First-principles data

| crystal | space group | system | method | remark | net magnetization [μB per atom] |
|---|---|---|---|---|---|
| Fe2AgMg3 | P4/mmm | - | PBEsol | - | 0.8 |
| CsScMnI6 | P312, trigonal | -3% biaxial strain in the (0001) plane | WC | - | 0.6 |
| RhC4N2H4Br2 | Cmmm, orthorhombic | - | rVV10 | - | 0.1 |
| BaMnSb2O8 | C2/m, monoclinic | - | PBEsol | - | 0.2 |
| Co9AuSn2 | P-3m1 | - | HSE12s | - | 1.4 |
| Co3Cu3Sn2 | Pmmm, orthorhombic | -1% uniaxial strain along [010] | PBEsol | - | 0.1 |
| Tl2MnSnTe4 | I-42m, tetragonal | +2% biaxial strain in the (001) plane | PBEsol | - | 0.0 |
| MnPdPtNi | Pmmm, orthorhombic | on the lattice of MnCoPtNi | AM05 | - | 1.0 |
| FeZn2 | I4/mmm, tetragonal | spins parallel | PBEsol | - | 0.8 |
| CuCo3Au3In3 | P3m1 | - | v2-sregTM | - | 0.3 |
| FeIrPdGa | F-43m | - | r2SCAN | doubtful | 1.0 |
| Zn2Ni12CuAg | Cmmm, orthorhombic | - | optPBE-vdW | - | 0.3 |